crystal & symmetry & method & remark & formation energy per atom [eV atom⁻¹] \\
\hline
Mn6Fe3Co2Ni & Cc & MACE-MPA-0 (machine-learned potential) & - & 0.03 \\
MgCoC4N4Se4 & I-4 & LDA & doubtful: it includes the strain energy of another functional's geometry & 0.22 \\
Be4FeGe & F-43m & PET-OMat-S (machine-learned potential) & - & -0.10 \\
FePdSb & P4/nmm & r²SCAN & - & -0.16 \\
Ba2IrPtSe6 & Fm-3m & LDA & doubtful: it includes the strain energy of another functional's geometry & -0.65 \\
InGaAlSb3 & I4mm & SCAN & doubtful: it includes the strain energy of another functional's geometry & 0.03 \\
HfMn2Ni9 & P4/mmm & PBEsol & - & -0.21 \\
NiPd3InSb & P3m1 & OFR2 & - & -0.30 \\
Cu3Ni2 & P-3m1 & mBEEF & doubtful: it includes the strain energy of another functional's geometry & 0.29 \\
TiCo4Al3 & I4/mmm & PET-OMat-S (machine-learned potential) & - & -0.61 \\
FeRh4AgGa2 & P4/mmm & r²SCAN & - & -0.39 \\
B19 MoPt & - & SevenNet-0 (machine-learned potential) & - & -0.40 \\
LiNbPtZn & F-43m & LAK & - & -0.54 \\
CrRh6Ag & P4/mmm & r²SCAN & - & 0.04 \\
Cu2Cr3TaS8 & R-3m & r²SCAN & not the ground state & -0.99 \\
TaPd & P4/mmm & RPA@r2SCAN & - & -0.31 \\